First-principles data

Calculations on an In atom (neighbours O at 2.02, 2.11, 2.14, 2.24 and 2.26 Å; nearest metal Zn at 3.11 Å; 3.12 Å from the defect) at an O vacancy holding two H (charge +1; as two H on metals; the missing O was bonded to 2 Ga and 2 Zn; nearest metals Ga at 1.8 Å, Zn at 2.1 Å, Ga at 2.7 Å, Zn at 3.0 Å and Zn at 3.6 Å) in amorphous InGaZnO4 with a low mass density of 5.24 g cm⁻³ with DFT-r2SCAN (remark: a learned potential made the glass; the structure isn't a minimum in HSE06; this method's Ga and In couplings were 30 to 70% too small in two measured radicals; the isotropic part lacks core polarization; this form is never the stable one in HSE06) yield an a_iso(¹¹⁵In) of -37.0 MHz, an A_min(¹¹⁵In) (hyperfine principal value of smallest magnitude) of -36.1 MHz, an A_mid(¹¹⁵In) (hyperfine principal value of intermediate magnitude) of -37.0 MHz and a principal ¹¹⁵In hyperfine coupling constant of greatest magnitude of -38.0 MHz.